DFT results

A neutral silicon vacancy (V_Si) (site 2 of 2) in MgZnSiO4 in Cm, No. 8 (28-atom cell, μi = μi(pure element)) was studied in r2SCAN+rVV10 (remark: doubtful: it includes the strain energy of another functional's geometry), where its formation energy equals 12.47 eV. A neutral tin vacancy (V_Sn) (5-fold site) in EuZn2Sn2 in P4/nmm, No. 129 (30-atom cell, μi = μi(pure element)) was studied in PET-OMat-S (machine-learned potential), where its formation energy equals 0.73 eV. Within r2SCAN+D4, a neutral sodium vacancy (V_Na) in Na2AgCl3 in I4/mmm, No. 139 (30-atom cell, μi = μi(pure element)) (remark: doubtful: it includes the strain energy of another functional's geometry) is found to have a formation energy of 4.03 eV. A neutral germanium vacancy (V_Ge) (site 4 of 4) in Ge3Si2 in I-4m2, No. 119 (30-atom supercell, Ge-rich conditions) was studied in r2SCAN+rVV10, where its formation energy equals 3.94 eV. Within PBEsol, a neutral Ir vacancy (site 2 of 2) in TaWIr6 in P4/mmm (32-atom cell, from the pure elements) is found to have a formation energy of 3.00 eV. Within HSE06, a neutral Ga vacancy (site 3 of 3) in Y2PdCu3Ga4 in P-4m2 (30-atom cell, from the pure elements) (remark: doubtful: it includes the strain energy of another functional's geometry) is found to have a formation energy of 1.48 eV. A neutral cobalt vacancy (V_Co) (next to 8 Co and 4 Ru) in Ru3Co5 in Cmm2, No. 35 (32-atom supercell, Ru-rich conditions) was studied in r2SCAN+rVV10 (remark: doubtful: it includes the strain energy of another functional's geometry), where its formation energy equals 2.28 eV. A neutral nickel vacancy (V_Ni) (site 3 of 3) in PtNi5Al6 in P4/mmm, No. 123 (48-atom cell, μi = μi(pure element)) was studied in PBEsol, where its formation energy equals 1.29 eV. Within r2SCAN+D3(BJ), a neutral silver-on-zinc antisite (Ag_Zn) in LaAg2Zn in R-3m, No. 166 (32-atom cell, μi = μi(pure element)) is found to have a formation energy of 0.14 eV. A neutral oxygen vacancy (V_O) (site 1 of 8) in CdZn7O8 in P3m1, No. 156 (48-atom cell, μi = μi(pure element)) was studied in MACE-MPA-0 (machine-learned potential), where its formation energy equals 4.32 eV. A neutral aluminum vacancy (V_Al) in Sc2IrAl in P4/mmm, No. 123 (32-atom cell, μi = μi(pure element)) was studied in r2SCAN, where its formation energy equals 1.56 eV. Within r2SCAN, a neutral nickel vacancy (V_Ni) in Rh7Ni in Fm-3m, No. 225 (32-atom supercell, Ni-rich conditions) is found to have a formation energy of 1.72 eV.